In4NAs3 (#160), under biaxial strain of -2.4% in the (0001) plane, other dimensions fixed
functional: DFT (PBEsol)
lowest zone-center optical phonon frequency (negative if imaginary): 28.75 1/cm

Ag5Pd (R32), on the lattice of Ag5In
functional: PET-MAD-S 1.6 (machine-learned potential)
lowest zone-center optical phonon frequency (negative if imaginary): 61.42 1/cm